{"compound": "one O2 molecule on free-standing monolayer 1H-MoS2 with a vacancy of one Mo and three of its S neighbours (cut from the upper face)", "system": "in its physisorption well on the upper side", "method": "r2SCAN+rVV10", "remark": "the defect has reconstructed, with an atom moved to another site; the molecule can also react with the sheet", "molecular O-O bond length [Å]": 1.225, "maximum displacement of the membrane atoms [Å]": 0.02, "net spin magnetic moment μs [μ_B]": 2}
{"compound": "the aqueous conversion of [Ni(NH3)3(H2O)3]³⁺ (octahedral, doublet) to [Ni(NH3)3(H2O)3]³⁺ (octahedral, quartet)", "method": "PBE0-D3(BJ)/SMD//B3LYP-D4 with no outer waters", "remark": "not checked against measurements", "standard Gibbs energy difference (products − reactants) at 25 °C [kJ/mol]": 89.2}
{"compound": "zinc-blende GaAs", "system": "substitutional chromium on the gallium site, charge 0, spin 3/2, about C3v symmetry, nucleus: As with 4 Ga at 2.45 Å, 6.25 Å from the atom with the most spin, mean of 3 alike", "method": "r2SCAN on HSE06 geometries", "remark": "the isotropic part lacks core polarization; in a test radical the isotropic part was over 25% off the all-electron value", "⁷⁵As isotropic hyperfine coupling constant a_iso [MHz]": 8.49, "⁷⁵As anisotropic hyperfine constant b (A∥ = a + 2b) [MHz]": -0.17}
{"compound": "normal Al-O bond in the near-interface region of Al2O3 on Si(001)", "system": "1.8 Å into the amorphous Al2O3 from interface 1, the upper (001) face of Si against Al2O3, total charge 0, reaction: Al-O + H2O → Al-OH + H-O", "method": "RPBE", "remark": "one path at one site in one model; an end point may not be fully relaxed; not checked against measurements", "formation energy of the final state from the neutral site and gas-phase H2O [eV]": 0.41}
{"compound": "zinc-blende GaP", "system": "substitutional potassium on the gallium site, chemical potentials referenced to the elemental phases", "method": "HSE06", "remark": "not checked against measurements", "midgap formation energy [eV]": 4.26, "equilibrium charge state for a mid-gap Fermi level [e]": -1, "formation energy at the VBM for charge state -1 [eV]": 5.39, "formation energy at the VBM for charge state -2 [eV]": 6.59}
{"compound": "single Zr atom inserted into an amorphous SiCN:H network with 39 at.% H", "system": "charge +3 e, most stable site in each amorphous cell, cell-averaged", "method": "r2SCAN", "remark": "the glass is a bond-switching model", "QTAIM charge of Zr [e]": 1.99, "total spin moment M_tot [μ_B]": 1}
{"compound": "aqueous cleavage of the Si-Si bond of Si(OH)3-SiH2CH3 (a cluster model of carbon-doped silicon) by F⁻", "system": "1 M etchant, 3 more waters treated explicitly, associative channel", "method": "ωB97M-V/SMD//B3LYP-D4", "remark": "this method missed its lab check; the change with temperature is unreliable", "Gibbs energy of activation at 80 °C taken as the largest increase from the reactants or any preceding minimum [kJ/mol]": 85.5, "base-10 logarithm of the per-bond Eyring rate in s⁻¹ at 80 °C and an etchant concentration of 1 mol L⁻¹": 0.2}
{"compound": "wurtzite AlN", "system": "substitutional ruthenium on the aluminum site, charge +2, spin 1/2, about Cs symmetry, nucleus: Ru with 4 N at 1.86 to 1.96 Å, part of the defect and with the most spin", "method": "PBEsol on HSE06 geometries", "Voronoi spin population of the atom [electrons]": 0.584}
{"compound": "elementary reaction SiHCl3* → SiHCl2* + Cl* on the Si-terminated (111) surface of C54-phase TiSi2 at a preadsorbed I coverage of 5.9 nm⁻²", "system": "slab area 1.36 × 10⁻¹⁴ cm² per cell", "method": "RPBE//rev-vdW-DF2", "remark": "the layer has a lower arrangement that the search missed; the surface itself rearranges; only an estimate, as no saddle converged", "TS energy vs. gas-phase reactant [eV]": 3.08}
{"compound": "reaction Rh(acac)(cod)* + O* → Rh(cod)* + CH3C(O)2CHC(CH3)O* on Rh(211) precovered with 7.9 O per nm²", "system": "1.78 nm² cell, acac: acetylacetonate, cod: 1,5-cyclooctadiene", "method": "harmonic transition-state theory on r2SCAN+rVV10//rev-vdW-DF2", "remark": "the same calculation in rev-vdW-DF2 missed its lab check on clean surfaces' barriers; the surface itself rearranges; the layer rearranges into a higher form than its reference, and a lower one may exist; only an estimate, as no saddle converged; the slab's lower magnetic state isn't used; may be too fast, as any rise to the separated fragments isn't counted", "log10(kf/s⁻¹) at 200 °C, per site at unit coverages": 0.1, "log10(kf/s⁻¹) at 300 °C, per site at unit coverages": 2.4, "log10(kf/s⁻¹) at 400 °C, per site at unit coverages": 4.0}
{"compound": "the reaction SiH3Cl* → SiH2Cl* + H* on Si-terminated tetragonal MoSi2(112) precovered with 19.4 Mo per nm²", "system": "1.24 nm² cell", "method": "harmonic transition-state theory on RPBE//rev-vdW-DF2", "remark": "an adsorbed state may be short-lived; it may split as it lands; the path may rise further; only an estimate, as no saddle converged", "log10 of the rate constant of the forward reaction in s⁻¹ at 200 °C": 10.1, "log10 of the rate constant of the forward reaction in s⁻¹ at 300 °C": 10.5, "log10 of the rate constant of the forward reaction in s⁻¹ at 400 °C": 10.8}
{"compound": "F⁻-induced Ge–Si bond scission in the SiGe model cluster GeH2(SiH3)-SiH3 in water", "system": "microsolvated by 2 extra waters, 1 mol/L etchant, direct reaction without forming an adduct, not the most favorable path found", "method": "PBE0-D3(BJ)/SMD//B3LYP-D4", "remark": "this method missed its lab check; ωB97M-V's barriers for Ge and SiGe are far above those from measured etch rates", "Gibbs energy of activation at 25 °C taken as the largest increase from the reactants or any preceding minimum [kJ/mol]": 157.9}
{"compound": "Si(111) with a monolayer of H (one on each outermost Si atom)", "system": "etch step (*Si)3SiH + Br(g) → (*Si)3Si• + HBr(g) (Br• taking H), simulation box with 1.15 nm² in-plane area", "method": "rev-vdW-DF2//r2SCAN+rVV10", "remark": "r2SCAN+rVV10 missed its lab check on barriers; a barrierless path may exist; semilocal DFT tends to lower or remove radicals' barriers; the saddle may be that of another motion", "reaction barrier relative to the initial structure of the pathway [eV]": 0.00}
{"compound": "reaction Sc(Me-amd)Cp2(g) + 25/4 [AlH(CH3)2]2(g) → Al3Sc(s) + 2 AlCp(g) + 15/2 Al(CH3)3(g) + C2H4(g) + 2 HCN(g) + 13/2 H2(g) + 5/2 CH4(g)", "system": "Me-amd: N,N'-dimethylacetamidinate", "method": "CCSD(T) with measured sublimation enthalpies and rev-vdW-DF2's formation energy of the solid", "ΔrH(298 K) [eV]": 9.69}
{"compound": "short-circuited metal-insulator-metal stack (metal: Ir(111), insulator: wurtzite Al0.86B0.14N(0001))", "system": "8-cation-plane alloy film, zigzag-chain minority-cation order, Ir (fcc) strained to match, abrupt contacts, single-domain state, planes indexed from the contact P points away from", "method": "r2SCAN+rVV10", "remark": "not checked against measurements", "layer-averaged cation Bader charge (cation layer 7) [e]": 2.36, "layer-averaged cation Bader charge (cation layer 8) [e]": 2.31}
{"compound": "threefold-coordinated C with one dangling bond and three C neighbours, near the SiO2/diamond(111) interface", "system": "0.9 Å into the diamond from interface 2", "method": "HSE06", "remark": "one site in one model; this method failed its lab check on Si and SiC", "vertical level above valence band of diamond (charge +1 to 0) [eV]": 0.46, "E_rel (q: +1 → 0, after the vertical transition) [eV]": 0.46, "ΔQ = (Σ mi ΔR_i²)^½ between charge states +1 and 0 [amu^½ Å]": 0.7}
{"compound": "a single Cr adatom at an A step (with a square microfacet) of Ru(0001)", "method": "PBEsol", "remark": "functionals disagree on its spin", "nearest-neighbour distance to Ru at the foot of the step [Å]": 2.37, "Bader charge at the step's foot [e]": 0.62, "absolute Hirshfeld spin magnetic moment at the base of the step [μ_B]": 2.21}
{"compound": "amorphous In-Ga-Zn oxide (In:Ga:Zn = 2:2:1)", "system": "O atom (of a hydroxyl; neighbours Zn at 2.02 Å (which has 4 O), Ga at 2.03 Å (5 O), In at 2.30 Å (6 O); H at 0.971 Å; 0.97 Å from the defect) at interstitial H (charge +1; as a hydroxyl; nearest metals Ga at 2.4 Å, In at 2.5 Å, Ga at 2.5 Å, Zn at 2.6 Å and Ga at 2.9 Å), 1 eV broadening, energy scale calibrated to ZnO's measured peak", "method": "LAK with a full core hole on r2SCAN geometries", "remark": "not checked against measurements; a learned potential made the glass", "cross section at the 1st of 4 maxima in the O K-edge NEXAFS spectrum [Mb]": 1.70, "O K-edge absorption cross section at the 2nd of 4 peaks [Mb]": 0.66, "σ_peak (O K-edge XAS, peak 3 of 4) [Mb]": 0.44, "absolute height of the 4th of 4 oxygen K-edge XAS peaks [Mb]": 0.44}
{"compound": "single germanium adatom supported on monolayer HfS2 in the 1T phase", "method": "r2SCAN+rVV10", "remark": "this method missed its lab check on barriers; may depend on the cell and k-mesh", "Ed (hopping, easiest direction) [eV]": 0.478}
{"compound": "the aqueous cleavage of the Ti-O bond of TiF3-OSi(OH)3 (a cluster model of a silicate of Ti) by H3PO4", "system": "3 further explicit waters, etchant at 1 mol/L, a path on which the metal first binds the new group", "method": "r2SCAN-D4/SMD//B3LYP-D4", "remark": "this method missed its lab check; includes the metal's uptake of water; the metal may hold too few waters; forms with a further bridge, which can be much lower, were left out", "ΔGPC relative to isolated reactants (T = 25 °C) [kJ/mol]": -48.4}
{"compound": "hexagonal ZrB2", "space_group": "P6/mmm", "system": "Ir_{i} migration", "method": "r2SCAN", "remark": "not checked against measurements", "barrier to migration parallel to the (001) plane [eV]": 3.72, "upper-bound activation energy for migration in three dimensions [eV]": 4.20, "E_int − E_min, with E_int for the true interstitial and E_min for the lowest-energy form, on a host site [eV]": 3.60, "activation energy for migration as a true interstitial, with no stop on a host atom's site [eV]": 0.52}
{"compound": "the reaction Cu(hfac)2(g) + 2 Al(C2H5)3(g) → CuAl2(s) + 3/2 CF3CHCHC(CF3)O(g) + 6 C2H4(g) + 5/2 CO(g) + H2(g) + 3 HF(g)", "system": "hfac: hexafluoroacetylacetonate", "method": "rev-vdW-DF2", "remark": "this method missed its lab check, putting depositions too far uphill", "electronic reaction energy ΔEr [eV]": 5.55, "Gibbs free energy change at 200 °C for gaseous reactants and products each at 1 bar [eV]": -3.04, "Gibbs free energy change at 300 °C for gaseous reactants and products each at 1 bar [eV]": -4.66, "Gibbs free energy change at 400 °C for gaseous reactants and products each at 1 bar [eV]": -6.26}
{"compound": "CH3C(CH2)(CH3)N/Mo3Si(110) (Si-terminated, Si precoverage 14.8 nm⁻²)", "system": "slab area 1.35 × 10⁻¹⁴ cm² per cell", "method": "optB88-vdW//rev-vdW-DF2", "remark": "the same calculation in rev-vdW-DF2 missed its lab check on clean surfaces; the surface itself rearranges; an adsorbed state may be short-lived; the layer has a lower arrangement that the search missed", "ΔEf (vs. CH4(g), NH3(g), H2(g)) [eV]": 1.70, "change in E_ads with respect to the pristine surface (positive = less strongly bound) [eV]": -0.40}
{"compound": "rutile GeO2", "space_group": "P42/mnm", "system": "Si on Ge's site next to a vacancy of O, charge 0, C2v symmetry", "method": "PBEsol at r2SCAN's lattice", "defect bond length d_Si-O (shortest) [Å]": 1.684}
{"compound": "amorphous In-Zn oxide (In:Zn = 1:1)", "system": "O atom (neighbours Zn at 1.84 Å (which has 4 O), Zn at 1.86 Å (4 O), In at 2.05 Å (5 O); 3.91 Å from the defect) at interstitial H (charge -1; as H on metal; nearest metals Zn at 1.6 Å, In at 2.0 Å, Zn at 2.4 Å, Zn at 2.7 Å and Zn at 3.1 Å)", "method": "r2SCAN ΔSCF", "remark": "not checked against measurements; a learned potential made the glass; usually not the lowest form at this charge; includes a lasting rearrangement of the glass; without the cell's charged background, about 0.2 eV higher per unit of positive charge", "O 1s core-level shift (CLS) from the mean O binding energy in the pristine film [eV]": -0.41}
{"compound": "amorphous In-Ga-Zn oxide (In:Ga:Zn = 1:1:2)", "system": "O atom (bonded to 2 In, 1 Ga and 1 Zn; to 2 In and 1 Ga without the defect; 3.66 Å from the defect) at an O vacancy holding one H (charge -1; as H on metal; the missing O was bonded to 1 In and 3 Zn; nearest metals Zn at 1.7 Å, In at 1.8 Å, Zn at 2.2 Å, Zn at 2.5 Å and Zn at 3.5 Å)", "method": "HSE06 on r2SCAN geometries", "remark": "such values missed their lab check; a learned potential made the glass; it may ionize in a larger cell; metals trap two of the electrons, and in HSE06 such forms are almost never as stable as charge +1", "¹⁷O C_Q [MHz]": 4.91}
{"compound": "cubic OsAl", "space_group": "Pm-3m", "system": "unsupported (111) film with a thickness of 3.03 nm, made, 35-atomic-layer slab, Al termination on both surfaces, 300 K, current ∥ [10-1], atomic-sphere projection", "method": "r2SCAN", "ballistic conductance projected onto layer 13 from the top (Al), normalised to the total [%]": 0.1, "ballistic conductance projected onto layer 14 from the top (Os), normalised to the total [%]": 5.7, "ballistic conductance projected onto layer 15 from the top (Al), normalised to the total [%]": 0.1, "ballistic conductance projected onto layer 16 from the top (Os), normalised to the total [%]": 5.7, "ballistic conductance projected onto layer 17 from the top (Al), normalised to the total [%]": 0.1, "ballistic conductance projected onto layer 18 from the top (Os), normalised to the total [%]": 5.8}
{"compound": "otherwise adsorbate-free InN(11-20) surface", "system": "reaction H* + H* → H2(g) (recombinative desorption) at two bonded surface atoms (In-H and N-H), slab model with a 1.40 nm² lateral cell", "method": "transition-state theory on RPBE//r2SCAN+rVV10", "remark": "r2SCAN+rVV10 missed its lab check on barriers", "log10 of the rate constant in s⁻¹ at 400 °C": -1.1, "log10 of the rate constant in s⁻¹ at 550 °C": 1.5, "log10 of the rate constant in s⁻¹ at 700 °C": 3.3}
{"compound": "ZrN", "space_group": "Fm-3m", "system": "randomly placed Mo atoms on Zr sites, 2.9 per 100 lattice sites, or 6% of the Zr sites", "method": "PBEsol", "N(EF) [states/(eV atom)]": 0.32}
{"compound": "dangling bond on a Si atom bonded to three O, with Cl added, near the interface of SiO2 on Si(001) in model no. 2", "system": "2.6 angstroms inside the SiO2 (amorphous) from interface 1", "method": "HISS", "remark": "one site in one model; its depth differs with its charge; the site was built around H, so may be tight; a lower structure may be missing; not checked against measurements", "energy required to remove Cl as a free atom with EF at the top of the Si valence band [eV]": 4.57}
{"compound": "gaseous Mo(NtBu)Br2", "system": "name: dibromo(tert-butylimido)molybdenum", "method": "G0W0@ωB97X-D3(BJ)//ωB97X-D3(BJ)", "remark": "not checked against measurements", "electron binding energy of occupied level 7, numbered downward from the highest with degenerate levels taken together [eV]": 10.7, "electron binding energy of occupied level 8, numbered downward from the highest with degenerate levels taken together [eV]": 11.2, "electron binding energy of occupied level 9, numbered downward from the highest with degenerate levels taken together [eV]": 11.4, "electron binding energy of occupied level 10, numbered downward from the highest with degenerate levels taken together [eV]": 11.4, "electron binding energy of occupied level 11, numbered downward from the highest with degenerate levels taken together [eV]": 12.1, "electron binding energy of occupied level 12, numbered downward from the highest with degenerate levels taken together [eV]": 12.2}
{"compound": "TS2 of aqueous H2PO4⁻ etching of the Si-O bond in Si(OSiH3)(CH3)2-OSiH3, a low-k organosilicate glass cluster", "system": "3 further explicit waters, etchant at 1 mol/L, associative path; at this point: Si-O breaks and H transfer", "method": "ωB97M-V/SMD//B3LYP-D4", "Si-O Wiberg bond order (bond to the leaving group)": 0.33, "intrinsic atomic orbital (IAO) charge on the Si center [e]": 1.65, "partial charge on the leaving oxygen from intrinsic atomic orbital analysis [e]": -1.00}